BaCaZr2O6 in P4/mmm by DFT (PBE) => formation enthalpy -3.22 eV per atom
Hg2Cd4Se5Te in P3m1 by DFT (r2SCAN) => formation enthalpy -0.55 eV per atom
Y3InAlN5 in Cm by DFT (PBEsol) (remark: doubtful: it includes the strain energy of another functional's geometry) => formation enthalpy -1.25 eV per atom
Mg2CdO3 in Immm by DFT (PBE) => formation enthalpy -2.05 eV per atom
TaNb2Mn3Co6 in P63mc by DFT (PBE) => formation enthalpy -0.12 eV per atom
NbMoN in P3m1 by DFT-LDA => formation enthalpy -0.87 eV per atom
AgNbS3 in R3, R3 order with 50% unlike pairs by DFT (PBEsol) => formation enthalpy -0.59 eV per atom
Bi3Se4, freestanding sheet by WC => formation enthalpy -0.29 eV per atom
TaWSe4 in P-6m2 by DFT (r2SCAN) (remark: doubtful: it includes the strain energy of another functional's geometry) => formation enthalpy -0.74 eV per atom
Cd3SSe2 in P3m1 by DFT (r2SCAN) (remark: doubtful: it includes the strain energy of another functional's geometry) => formation enthalpy -0.76 eV per atom
LaInO3 in P3m1 by DFT (PBE) (remark: doubtful: it includes the strain energy of another functional's geometry) => formation enthalpy -2.24 eV per atom
Ag2TaAsO6 in R-3 by DFT (PBEsol) (remark: doubtful: it includes the strain energy of another functional's geometry) => formation enthalpy -1.40 eV per atom
LiGaSiO4 in C2/m by LAK (remark: doubtful: it includes the strain energy of another functional's geometry) => formation enthalpy -2.55 eV per atom
ordered Hf0.5Ti0.5Se2 in P2_1/m, P21/m-ordered, unlike-pair fraction 50% by PBEsol+SOC (remark: doubtful: it includes the strain energy of another functional's geometry) => formation enthalpy -1.10 eV per atom
TaSiC2 in P6_3mc by DFT (PBEsol) => formation enthalpy 0.09 eV per atom
TiNbAlC in P-6m2 by TPSS => formation enthalpy -0.70 eV per atom
ZrPtSe4 in P2/m by WC (remark: doubtful: it includes the strain energy of another functional's geometry) => formation enthalpy -0.78 eV per atom
CdZnSn2O6 in R3 by DFT (PBE) (remark: doubtful: it includes the strain energy of another functional's geometry) => formation enthalpy -1.44 eV per atom
ZrTa2Nb3N6 in Cm by PET-MAD-S 1.6 (machine-learned potential) => formation enthalpy -1.43 eV per atom
InBiTe in P3m1 by PET-OMAD-S (machine-learned potential) => formation enthalpy -0.09 eV per atom
Y2GaAlN4 in Cm by DFT (r2SCAN) (remark: doubtful: it includes the strain energy of another functional's geometry) => formation enthalpy -1.20 eV per atom
W3MoSe2Te6 in Pm by SCAN (remark: doubtful: it includes the strain energy of another functional's geometry) => formation enthalpy -0.18 eV per atom
PbTi2SnO6 in P4/mmm by DFT (PBE) (remark: doubtful: it includes the strain energy of another functional's geometry) => formation enthalpy -2.17 eV per atom
Ru3Ge in Pm-3m by DFT (PBEsol) => formation enthalpy 0.21 eV per atom
Au9InSn2 in P2 by DFT (PBEsol) => formation enthalpy -0.07 eV per atom
VAlS3 in R32 by DFT (PBE) (remark: doubtful: it includes the strain energy of another functional's geometry) => formation enthalpy -0.97 eV per atom
CoAuSn2 in P-3m1 by DFT (r2SCAN) (remark: doubtful: it includes the strain energy of another functional's geometry) => formation enthalpy -0.05 eV per atom
Mg3SeTe2 in P3m1 by DFT (PBEsol) => formation enthalpy -0.94 eV per atom
SnCSi in Cm by DFT (PBEsol) (remark: doubtful: it includes the strain energy of another functional's geometry) => formation enthalpy 0.53 eV per atom
BaLaBiH8 in C2 by PBEsol+D3(BJ) (remark: doubtful: it includes the strain energy of another functional's geometry) => formation enthalpy -0.26 eV per atom
Hf2NbN3 in Cmcm by DFT (r2SCAN) => formation enthalpy -1.73 eV per atom
MoSn2S6 in C2/m by MACE-MPA-0 (machine-learned potential) (remark: doubtful: it includes the strain energy of another functional's geometry) => formation enthalpy -0.38 eV per atom